wurtzite GaN (P63mc), B on Ga's site next to Mn on Ga's site, charge +1, C1 symmetry, local vibrational mode: the 2nd highest of 10 by RPBE at r²SCAN's lattice (remark: may lie within the host's longitudinal optical band) => harmonic wavenumber 753 cm-1
homogeneous gas-phase protolytic reaction between SiBr3NH2 and NH3 producing SiBr2(NH2)2 and HBr by PBE0-D3(BJ)//ωB97X-D3(BJ) => reaction enthalpy at 298 K 11.6 kJ/mol
amorphous Si3N4 with 4.3 NH2 and 4.3 NH per nm², etch step (*N)3SiF + HF(g) → (*N)2SiF2 + *NH (HF breaking the Si-N back bond, with a neighbouring group of the surface as the proton's relay), at the Si that starts bonded to F at 1.61, N at 1.74, N at 1.74 and N at 1.75 Å, whose 1.74 Å bond breaks, 1.16 nm² cell by rev-vdW-DF2//r²SCAN+rVV10 (remark: not checked against measurements; a proton is already shared or passed in the adsorbed state; one patch of a glass that a learned potential made; one site of one small amorphous model; the surface is metastable, as it has a lower form) => adsorption energy before reaction (negative if bound) -0.86 eV
Ga2O3 (amorphous), O atom (bonded to 3 Ga; 2.33 Å from the defect) at an O vacancy (charge +2; the missing O was bonded to 4 Ga; nearest metals Ga at 2.1 Å, Ga at 2.2 Å, Ga at 2.3 Å, Ga at 2.5 Å and Ga at 3.4 Å) by LAK on r²SCAN geometries (remark: such values missed their lab check; a learned potential made the glass) => quadrupole coupling C_Q of ¹⁷O 7.28 MHz